Task: estimate the rev-vdW-DF2 result for MoF₆* dissociation to MoF₅* + F* on Zn/Mo(110) with 14.3 Zn atoms/nm² (lateral cell area: 1.12 nm²) (remark: DFT didn't follow the whole path).
Answer: transition-state Mo–F bond length for the bond being broken 2.68 Å, imaginary frequency of the transition state (magnitude, rigid slab) 76 cm⁻¹, q_Bader(ads) at the TS -1.66 e and ZPE(TS) − ZPE(reactant state) -0.01 eV